DFT results

When Ca6PtAg (Amm2) is calculated with PET-OMat-S (machine-learned potential), the ΔHf is -0.40 eV/atom.

We ran MACE-MPA-0 (machine-learned potential) on rhombohedral ordered PbSnSe0.5Te1.5 (R3m, rhombohedral) (+1% biaxial strain in the (0001) plane, other dimensions held) and found that its strain energy per atom is 1.595 meV atom⁻¹ and its avg. in-plane stress (+ = tension) is 0.756 GPa.

When tetragonal AlB2P2As (I-4m2, tetragonal) (-1.5% biaxial strain in the (100) plane) is calculated with revM11, the calculated bandgap is 5.62 eV.

We ran PBEsol on monoclinic nickel cadmium antimonide (Ni4CdSb) (C2/m, monoclinic) and found that its ΔHf is 0.01 eV/atom.

We ran WC on cubic ordered Hf0.5Zr0.5Ni2 (F-43m, cubic) and found that its electronic density of states near the Fermi level (within about 0.2 eV) is 0.856 states/eV per atom.

When TaMoGa (I4mm) is calculated with HSE12s+SOC, the electronic density of states near the Fermi level (within about 0.2 eV) is 0.187 states/eV per atom and the mean Fermi velocity ⟨vF⟩ is 3.966 10⁵ m/s.

We ran PET-OMAD-S (machine-learned potential) on Na2InAlS4 (I-4) and found that its C44 is 16.70 GPa, its ω_max(Γ) of the simulation cell is 436.5 1/cm, its Poisson's ratio (Voigt–Reuss–Hill average) is 0.381, its aggregate compressional wave velocity VP is 3.861 km/s, its polycrystalline shear wave velocity is 1.691 km/s and its Debye temperature derived from elastic moduli is 196.4 K.

We ran HSE06 on cubic CrBa2SbO6 (Fm-3m, cubic) and found that its mean atomic volume is 13.0 A^3/atom.